Simulation summary

Compound  Space group  Method  Remark  Result
cerium cobalt germanide (Ce2CoGe)  Amm2  r2SCAN  -  formation enthalpy -0.47 eV/atom
HfHg  P4/mmm  r2SCAN+rVV10  -  calculated band gap 0.00 eV
Si: silicon with 1 C, 1 N and 2 H added, and 1 Si removed, in charge state −1, structure 1213b7  -  r2SCAN  -  energy change from the start -0.49 eV
AlSb-on-GaSb stack (GaSb strain −2.25%, cation-first sequence)  -  HSE06 with PBE spin-orbit shift and PBE potential alignment  positive if it keeps its carrier in the second material  valence-band discontinuity ΔEV 0.406 eV; conduction band offset (CBO) 0.137 eV